clean (100) surface of iridium, recoil ejection of Ir from the surface, kick along the outward normal to the Ir atom, which has 8 Ir-Ir bonds to the surface and is outermost, 1.18 nm² cell at 0 K, one trajectory after a recoil of 9.032 eV; r²SCAN molecular dynamics; instantaneous E_k of Ir in the surface-normal direction at 187.58 fs 0.95 eV; instantaneous E_k of Ir in the surface-normal direction at 247.58 fs 0.67 eV